Formula  Symmetry  System  Functional  Remark  Result
W2Mo2Ru10AgIr  Imm2, orthorhombic  -  DFT (r2SCAN)  -  DOS near EF (about ±0.4 eV) 0.713 states/eV per atom; mixing energy relative to WMoRu5Ag and WMoRu5Ir in the Amm2 structure -11.01 meV per atom
Ba2SiSeS4  Cm, monoclinic  -  hybrid DFT (HSE06)  doubtful: it includes the strain energy of another functional's geometry  mixing energy relative to Ba2SiSe5 and Ba2SiS5 in the Cm structure 7.757 meV per atom
Zr4RuPd  P4/mmm, tetragonal  V_Ru× defect, 24-atom cell, from the pure elements  GAM  -  ΔEf 2.94 eV
Li2BaMg2Si2  R-3m  (10-10) surface, 6.5 Å film  DFT (r2SCAN)  -  DOS near EF (about ±0.2 eV) 0.363 states/eV per atom
VInGa3  R-3m, rhombohedral  -  MACE-MPA-0 (machine-learned potential)  -  bulk modulus B0 65 GPa
Li2CaHfF8  I-4, tetragonal  V_F× defect (next to 1 Li), 24-atom cell  vdW-DF  -  total spin magnetic moment of the cell 1 μ_B
MoNiSi (100)  Pnma, orthorhombic  8.9 Å film  r²SCAN+SOC  -  surface energy σ 3.02 J m⁻²
Sn2WMo2S10  Cm  sheet, 1 layer  r²SCAN+D3(BJ)  -  E_form -0.52 eV atom⁻¹
PtNi3Al4  I4/mmm, tetragonal  -  vdW-DF-cx  -  DOS near EF (about ±0.4 eV) 0.422 states/eV per atom
Zr3O  P6322, hexagonal  Zn_Zr defect, 1 in 18  DFT (r2SCAN)  -  unit-cell parameter a 5.646 Å; c lattice constant 5.186 Å; avg. dopant–NN distance (2 neighbors) 2.694 Å; atomic volume change ΔΩ/Ω0 -0.658 %
ordered Sn0.375Ge0.375Si0.25  R3m, rhombohedral  V_Sn× defect (next to 1 Ge and 3 Sn), 32-atom cell  DFT (PBEsol)  -  DOS near EF (about ±0.4 eV) 0.243 states/eV per atom
Pd5Au2Cu  I4/mmm, tetragonal  Pt_Pd defect (next to 4 Au and 8 Pd), 1 in 20  r²SCAN+SOC  -  substitution energy E_sub 0.03 eV
Mg4Rh2SnGe  P-6m2  (11-20) surface, 4.4 Å film  DFT (PBEsol)  -  surface energy σ 1.12 J m⁻²
BaSn2Te3  Pmc21  (110) surface, 8.2 Å film  DFT (r2SCAN)  -  electron affinity χ 3.24 eV
ordered Ga0.75Al0.25N  Fmm2, orthorhombic  Al_Ga× defect (site 1 of 3), 32-atom cell, from the pure elements  hybrid DFT (HSE06)  -  ΔEf -1.86 eV
Ge2BiSb3Se8  Pm, monoclinic  -  r²SCAN+rVV10  -  mixing energy relative to GeBi2Se4 and GeSb2Se4 in the R3m structure -0.138 meV per atom